First-principles data

Within r2SCAN-D4//ωB97X-D3(BJ), the gas-phase dissociative electron attachment e⁻ + GaMe2Cl → GaMe2⁻ + Cl (remark: not checked against measurements) is found to have a thermochemical onset at 0 K of 3.80 eV.

TaBr_ads + H_ads -> Ta_ads + HBr_ads on TaSi$_2$(10-12) (Si-terminated) was studied in rev-vdW-DF2 (remark: the saddle is mainly another motion than the bond's breaking), where its Ta-Br bond length in the transition state (breaking bond) equals 4.81 Å, its d$_{TS}$(Br-H), forming bond equals 1.45 Å, its ν$_{imag}$ of the transition state (magnitude, slab frozen) equals 110 cm-1, its net adsorbate charge at the transition state from Bader analysis equals 0.54 e and its change in forward activation energy on including zero-point energy equals -0.04 eV.

Within HSE06 on r2SCAN+rVV10 geometries, layered hexagonal Al$_{0.67}$Sc$_{0.33}$N doped with 16.7 cat% La, held flat (lattice-matched in plane to wurtzite (0001), biaxially strained by +1%, one SQS supercell (Al$_{24}$Sc$_{16}$La$_8$N$_{48}$)) (remark: this method missed its lab check) is found to have a computed energy band gap (counting any defect levels) of 2.1 eV.

An O atom (bonded to 1 In, 1 Ga and 2 Zn at 1.92 to 2.18 Å) in amorphous InGaZnO4 (defect-free, quenched sample 4) was studied in LAK on r2SCAN geometries (remark: such values missed their lab check; a learned potential made the glass; the sign means little, as η is near 1), where its electric quadrupole coupling constant C_Q of the O-17 nucleus equals -1.40 MHz.

Within transition-state theory on rev-vdW-DF2//r2SCAN+rVV10, the reaction O-H* + WCl5 → O-WCl4* + HCl on amorphous HfO$_2$ with 6.7 OH/nm² (surface cell area 1.19 nm², p = 10 Pa) (remark: this method missed its lab check on sticking probabilities; a higher saddle may lie on the way; one patch of a glass that a learned potential made; other bonds change too; the saddle may be that of another motion; with estimated vibrations) is found to have a common logarithm of the rate coefficient for the reverse process (per second) at 250 °C of 12.5 and a log10 of the probability of reaction per gas-surface collision at 250 °C of 0.0.

An O atom (bonded to 4 Zn; 3.78 Å from the defect) at interstitial H (charge +1; as a hydroxyl; nearest metals Zn at 2.4 Å, Zn at 2.5 Å, Zn at 2.7 Å, Ga at 2.9 Å and In at 2.9 Å) in amorphous indium gallium zinc oxide with an atomic ratio of In:Ga:Zn = 1:3:6 was studied in r2SCAN meta-GGA (remark: not checked against measurements; a learned potential made the glass; without the cell's charged background, about 0.2 eV higher per unit of positive charge; with the core hole its sign may differ), where its initial-state O 1s binding energy relative to the average for oxygen in the defect-free film equals 0.07 eV and its initial-state oxygen 1s core-electron binding energy minus that of the same atom without the defect equals 0.10 eV.

an As dangling-bond centre with one As, one Ga and one In neighbour near the interface of Al$_2$O$_3$ and As-terminated In$_{0.5}$Ga$_{0.5}$As(001) (0.9 Å into the In0.5Ga0.5As from interface 1, the upper As-terminated (001) face of In0.5Ga0.5As against Al2O3, Fermi level at the VBM of In0.5Ga0.5As, against H2 molecules) was studied in HISS (remark: one site in one model; not checked against measurements), where its formation energy of the defect in charge state +1 relative to the same site passivated by hydrogen equals 0.92 eV and its formation energy of the defect in charge state -1 relative to the same site passivated by hydrogen equals 0.98 eV.

A Zn atom (bonded to 4 O; 3.81 Å from the defect) at an O vacancy holding one H (charge +1; as H on metal; the missing O was bonded to 1 In, 1 Ga and 1 Zn; nearest metals Ga at 1.8 Å, Zn at 1.9 Å, In at 2.2 Å, In at 3.5 Å and Ga at 3.5 Å) in amorphous indium gallium zinc oxide with an atomic ratio of In:Ga:Zn = 2:1:2 was studied in LAK on r2SCAN geometries (remark: such values missed their lab check; a learned potential made the glass; the sign means little, as η is near 1), where its zinc-67 quadrupolar coupling C_Q equals 13.2 MHz.

Within transition-state theory on optB88-vdW//r2SCAN+rVV10, the reaction O-H* + Ta(NMe2)5 → O-Ta(NMe2)4* + HNMe2 (Ta(NMe2)5 = pentakis(dimethylamido)tantalum) at a full inhibitor layer of acetic acid (bound by AcOH + OH* → C2H3O2* + H2O; 0.7 per nm²) on methylated amorphous SiO2 (a model of SiOCH), with 2.8 Si-CH3 and 1.4 OH per nm² (1.45 nm² cell, gas at 10 Pa) (remark: not checked against measurements; one patch of a glass that a learned potential made; the slab may have a lower form; with estimated vibrations) is found to have a log10 of the net rate per site in s⁻¹ at 150 °C, ignoring competing reactions of -1.5, a log10 of the net rate per site in s⁻¹ at 250 °C, ignoring competing reactions of -1.6 and a log10 of the net rate per site in s⁻¹ at 350 °C, ignoring competing reactions of -1.7.

titanium monosilicide (No. 62) (0.2 at.% Si-rich) was studied in PBEsol + transition-state theory with r2SCAN vibrations (remark: the same calculation in r2SCAN missed its lab check on diffusion in compounds; leaves out a mechanism that could be faster; a lower path may exist), where its diffusion activation energy Q of Ti along [010] for net transport, not tracer diffusion, at 300 °C equals 2.97 eV, its base-10 logarithm of the net-transport diffusion coefficient of titanium along [010], as distinct from its tracer value, in cm²/s at 100 °C equals -45.2, its base-10 logarithm of the net-transport diffusion coefficient of titanium along [010], as distinct from its tracer value, in cm²/s at 300 °C equals -31.2 and its base-10 logarithm of the net-transport diffusion coefficient of titanium along [010], as distinct from its tracer value, in cm²/s at 400 °C equals -27.4.

the gas-phase reaction Si(CH3)3(N(C(CH3)(NCH3))(CH3)) → Si(CH2)(CH3)(N(C(CH3)(NCH3))(CH3)) + CH4 was studied in transition-state theory on ωB97M-V//PBE0-D3(BJ) with Lindemann falloff (remark: this method missed its lab check on main-group rates), where its log10 of the rate constant in s⁻¹ at 300 °C in 100 Pa of N$_2$ equals -16.5.

Within transition-state theory on rev-vdW-DF2//r2SCAN+rVV10, the reaction [C5H14NSi]* + Mo(NtBu)2(NMe2)2 → NMe2* + [C5H14NSi]Mo(NtBu)2(NMe2)* (Mo(NtBu)2(NMe2)2 = bis(tert-butylimido)bis(dimethylamido)molybdenum) at a full inhibitor layer of (dimethylamino)trimethylsilane (bound by SiMe3(NMe2) → SiC5H14N* + ½ H2; 2.0 per nm²) on bare tungsten(110) (surface cell area 1.48 nm², p = 10 Pa) (remark: not checked against measurements; its electronic state is in doubt; with estimated vibrations) is found to have an Arrhenius activation energy for reaction from the adsorbed state (250 °C) of 2.19 eV, a log10 of the rate constant from the adsorbed state in s⁻¹ at 250 °C of -11.8 and a log₁₀ of the forward reaction rate per surface site (s⁻¹) at 250 °C, back reaction ignored of -22.8.